ZnAuSc2 (space group P4/mmm) was studied in hybrid DFT (HSE06), where its electronic density of states near the Fermi level (within about 0.2 eV) equals 0.316 states/eV per atom and its mean Fermi speed equals 5.066 10⁵ m/s.
Within optB88-vdW, Zn2RhCoHf8 (space group I4/mmm) is found to have an electronic density of states near the Fermi level (within about 0.4 eV) of 0.693 states/eV per atom, a spin polarisation of the electronic states near the Fermi level of -4.56 % and a maximum local spin moment of 0.596 μ_B.
YTiPdCu (space group F-43m) was studied in DFT (r2SCAN), where its ρ equals 6.944 g/cm³, its average nearest-neighbour interatomic distance equals 2.877 Å, its a-axis lattice constant equals 6.645 Å and its mean bond length between the Ti site and its 8 nearest neighbours equals 2.877 Å.
Na2CsSb (space group R-3m) was studied in DFT (r2SCAN), where its V/N equals 39.0 Å^3/atom.
Sn2LaNaO6 (space group R3) (lattice parameters set to NaLaTi2O6 values) was studied in DFT-PBEsol, where its computed minimum direct energy gap equals 3.683 eV.
palladium ((110) plane strained biaxially by +0.8%) was studied in EAM (force field), where its strain energy equals 1.369 meV/atom and its average in-plane stress (tensile positive) equals 1.862 GPa.
WNi2 (space group Immm) was studied in DFT (r2SCAN), where its lowest optical-branch frequency at the BZ center (negative for an imaginary mode) equals 140.7 cm^-1.
Within PET-OMat-S (machine-learned potential), Sn2Ru (space group I4/mcm) ((100) plane strained biaxially by -1.6%) is found to have a lowest optical-branch frequency at the BZ center (negative for an imaginary mode) of 71.14 cm^-1.
IrIn6 (space group P4/mmm) (-3% biaxial strain in the (110) plane) was studied in DFT-PBEsol (remark: without LO-TO splitting), where its highest optical phonon frequency at Γ equals 173 cm^-1.
Bi4Sr4Rb3K (space group I4mm) ((001) plane strained biaxially by +3.6%) was studied in hybrid DFT (HSE06), where its computed electronic band gap equals 1.01 eV.
MnCo2Sn (space group Fm-3m) (+3% uniaxial strain along [110]) was studied in DFT-PBEsol, where its total magnetic moment per atom equals 1.26 μB per atom. In the lab, unstrained MnCo2Sn (Fm-3m) shows a saturation moment per atom of 1.24 μB (low temperature compared to Tc, SQUID magnetometry).
TaCo2Al (space group Fm-3m) was studied in DFT (LDA) (remark: doubtful; without LO-TO splitting), where its highest optical phonon frequency at Γ equals 328 cm^-1.
PtMgLaGe2 (space group I-4m2) (lattice parameters set to SrMgPtGe2 values) was studied in DFT (r2SCAN), where its average nearest-neighbour interatomic distance equals 2.720 Å and its mean bond length between the La site and its 16 nearest neighbours equals 3.400 Å.
Within DFT-PBEsol, Zn4Au2Pt3Rh3 (space group I4/mmm) is found to have a V/N of 14.2 Å^3/atom.
Within DFT (r2SCAN), Al4RhNiPt2Ir4 (space group I4mm) is found to have a ρ of 14.49 g/cm³, an average nearest-neighbour interatomic distance of 2.545 Å, an a-axis lattice constant of 4.095 Å, a unit-cell parameter c of 19.53 Å, a mean bond length at the Ni site for 13-fold coordination of 2.725 Å and a mean bond length at the Rh site for 13-fold coordination of 2.724 Å.
ZrRuRhGa (space group F-43m) was studied in HISS, where its V/N equals 15.1 Å^3/atom.